DFT results

Compound  Symmetry  Case  Theory  Remark  Result
MnZnGe  P4/nmm  -  PBEsol  not the ground state  N(E) within ~0.2 eV of E$_{F}$ 0.576 states/eV per atom; spin polarisation in the vicinity of the Fermi level -15.42 %; largest on-site spin moment 1.988 μB
AgCu$_{3}$Ga$_{2}$  P3m1, #156  keeping the AgCu$_{3}$Al$_{2}$ lattice  PBEsol  -  N(E) within ~0.2 eV of E$_{F}$ 0.292 states/eV per atom; Drude plasma energy ħω_p averaged over directions 8.158 eV; bare in-plane plasma frequency ω$_{p}$,ab 8.304 eV; ω$_{p}$ ∥ c 7.859 eV; direction-averaged ρλ 8.071 10⁻¹⁶ Ω m²; bulk resistivity × MFP, basal plane 7.456 10⁻¹⁶ Ω m²
YScGe  P4/nmm, #129  -  HISS+SOC  -  N(E) within ~0.2 eV of E$_{F}$ 0.414 states/eV per atom
Al7Sb  P-6m2  -  r2SCAN+SOC  -  N(E) within ~0.2 eV of E$_{F}$ 0.456 states/eV per atom
C15 TaV$_{2}$  -  -  HISS  -  N(E) within ~0.2 eV of E$_{F}$ 1.168 states/eV per atom
anti-NiAs-type niobium mononitride  -  +1.5% uniaxial deformation along [1$\bar{1}$00]  HISS  -  N(E) within ~0.2 eV of E$_{F}$ 0.114 states/eV per atom; E$_{strained}$ − E$_{unstrained}$ 4.436 meV atom⁻¹; longitudinal stress in uniaxial tension (+) or compression (−) 9.107 GPa
FeNi$_{2}$Te$_{4}$  C2/m, #12  biaxially strained by +2% in the (001) plane  r²SCAN  -  N(E) within ~0.2 eV of E$_{F}$ 0.708 states/eV per atom; E$_{strained}$ − E$_{unstrained}$ 7.693 meV atom⁻¹; mean in-plane normal stress in the tension-positive convention 2.980 GPa
SnSi3  Pmma  -2% uniaxial strain along [001]  rMS-RPBEl  -  N(E) within ~0.2 eV of E$_{F}$ 0.092 states/eV per atom; E$_{strained}$ − E$_{unstrained}$ 2.646 meV atom⁻¹; longitudinal stress in uniaxial tension (+) or compression (−) -1.863 GPa